crystal, symmetry, system, method, remark, result
monoclinic ZrO2, P21/c, Ge on Zr's site next to a vacancy of O, HSE06, -, binding energy of the complex (positive if bound) for (Ge_{Zr}–V_{O})^+2 formed from Ge_{Zr}^0 + V_{O}^+2 0.82 eV; binding energy of the complex (positive if bound) for (Ge_{Zr}–V_{O})^0 formed from Ge_{Zr}^-2 + V_{O}^+2 2.12 eV; binding energy of the complex (positive if bound) for (Ge_{Zr}–V_{O})^-1 formed from Ge_{Zr}^-2 + V_{O}^+1 1.60 eV; binding energy of the complex (positive if bound) for (Ge_{Zr}–V_{O})^-2 formed from Ge_{Zr}^-2 + V_{O}^0 1.05 eV
monoclinic HfO2, "P21/c, no. 14", complex formed by substitutional sulfur on the oxygen site and substitutional nitrogen on the oxygen site, PBE0, N_O–S_O(+7) has rearranged away from the named sites; N_O–S_O(+7) may not be converged; the host may rearrange around N_O(+3); a level of N_O–S_O may be missing, binding energy of the complex (positive if bound) for (N_{O}–S_{O})^+7 formed from N_{O}^+3 + S_{O}^+4 1.18 eV
InGaZnO4, "P2/m, no. 10", "complex formed by a vacancy on the oxygen sublattice and a vacancy on the indium sublattice, an ordered alloy", PBE0, -, binding energy of the complex (positive if bound) for (V_{In}–V_{O})^0 formed from V_{In}^-2 + V_{O}^+2 2.26 eV; binding energy of the complex (positive if bound) for (V_{In}–V_{O})^-1 formed from V_{In}^-3 + V_{O}^+2 2.63 eV
InP, -, complex formed by substitutional beryllium on the indium site and substitutional beryllium on the indium site, r2SCAN, -, binding energy of the complex (positive if bound) for (Be_{In}–Be_{In})^-2 formed from Be_{In}^-1 + Be_{In}^-1 -0.38 eV
beta-Ga2O3, -, complex formed by substitutional titanium on the gallium site and substitutional silicon on the gallium site, PBE0, -, binding energy of the complex (positive if bound) for (Si_{Ga}–Ti_{Ga})^+2 formed from Si_{Ga}^+1 + Ti_{Ga}^+1 -0.27 eV; binding energy of the complex (positive if bound) for (Si_{Ga}–Ti_{Ga})^+1 formed from Si_{Ga}^+1 + Ti_{Ga}^0 0.02 eV
hexagonal La2O3, -, complex formed by a vacancy on the lanthanum sublattice and substitutional zirconium on the lanthanum site, r2SCAN, the host may rearrange around Zr_La–v_La(+1); the host may rearrange around v_La(0), binding energy of the complex (positive if bound) for (Zr_{La}–V_{La})^+1 formed from Zr_{La}^+1 + V_{La}^0 0.57 eV
GaN, -, complex formed by substitutional magnesium on the gallium site and substitutional lithium on the gallium site, HSE06, the host may rearrange around Li_Ga–Mg_Ga(0), binding energy of the complex (positive if bound) for (Li_{Ga}–Mg_{Ga})^0 formed from Li_{Ga}^0 + Mg_{Ga}^0 0.86 eV
zincblende SiGe, "F-43m, no. 216", "complex formed by substitutional phosphorus on the germanium site and substitutional carbon on the silicon site, an ordered alloy", HSE06, C_Si–P_Ge(+1) can rearrange into a lower defect; C_Si(0) can rearrange into a lower defect, binding energy of the complex (positive if bound) for Fermi level at the valence band maximum -0.49 eV; binding energy of the complex (positive if bound) for Fermi level in the middle of the gap -0.49 eV
HfZrO4, "Pc, no. 7", "complex formed by substitutional lanthanum on the zirconium site and substitutional aluminum on the zirconium site, an ordered alloy", HSE06, the host may rearrange around Al_Zr–La_Zr(0); the host may rearrange around Al_Zr(+1); the host may rearrange around La_Zr(+2), binding energy of the complex (positive if bound) for Fermi level at the host's own trapped hole's level 1.09 eV
alpha-Al2O3, "R-3c, no. 167", complex formed by a vacancy on the oxygen sublattice and substitutional yttrium on the aluminum site, HSE06, a lower state of Y_Al–v_O(+3) may be missing, binding energy of the complex (positive if bound) for (Y_{Al}–V_{O})^+3 formed from Y_{Al}^+1 + V_{O}^+2 0.79 eV
α-quartz SiO2, P3221, As on Si's site next to Mg on Si's site, r2SCAN, As_Si–Mg_Si(-3) has rearranged away from the named sites; the host may rearrange around As_Si–Mg_Si(-3); As_Si–Mg_Si(-3) may not be converged, binding energy of the complex (positive if bound) for (As_{Si}–Mg_{Si})^-3 formed from As_{Si}^-1 + Mg_{Si}^-2 -1.44 eV
bixbyite In2O3, Ia-3, Sn on In's site next to a vacancy of In, r2SCAN, the host may rearrange around Sn_In–v_In(+2); the host may rearrange around v_In(+1), binding energy of the complex (positive if bound) for (Sn_{In}–V_{In})^+2 formed from Sn_{In}^+1 + V_{In}^+1 0.09 eV
α-quartz GeO2, -, complex formed by a vacancy on the germanium sublattice and substitutional hafnium on the germanium site, HSE06, Hf_Ge–v_Ge(-4) may not be converged; v_Ge(-4) may not be converged; v_Ge can rearrange into a lower defect, binding energy of the complex (positive if bound) for (Hf_{Ge}–V_{Ge})^-4 formed from Hf_{Ge}^0 + V_{Ge}^-4 1.45 eV
Si, -, complex formed by substitutional arsenic and substitutional aluminum, r2SCAN, -, binding energy of the complex (positive if bound) for (Al_{Si}–As_{Si})^0 formed from Al_{Si}^-1 + As_{Si}^+1 0.82 eV
HfSiO4, "I41/amd, no. 141", complex formed by substitutional boron on the silicon site and substitutional aluminum on the silicon site, PBE0, Al_Si–B_Si can rearrange into a lower defect, binding energy of the complex (positive if bound) for (Al_{Si}–B_{Si})^0 formed from Al_{Si}^-1 + B_{Si}^+1 0.71 eV; binding energy of the complex (positive if bound) for (Al_{Si}–B_{Si})^-1 formed from Al_{Si}^-1 + B_{Si}^0 0.03 eV; binding energy of the complex (positive if bound) for (Al_{Si}–B_{Si})^-2 formed from Al_{Si}^-1 + B_{Si}^-1 -0.26 eV
GaAs, -, complex formed by substitutional carbon on the arsenic site and substitutional beryllium on the gallium site, r2SCAN, -, binding energy of the complex (positive if bound) for (Be_{Ga}–C_{As})^-2 formed from Be_{Ga}^-1 + C_{As}^-1 -0.52 eV